Calculated properties

compound, space group, theory, remark, mixing enthalpy with respect to Pmn21 LiCuIn4As2S4 and Pmn21 LiCuIn4P2S4 [meV per atom]
AsCuIn4LiPS4, "Pmn21, no. 31", r²SCAN-L, doubtful: it includes the strain energy of another functional's geometry, 1.627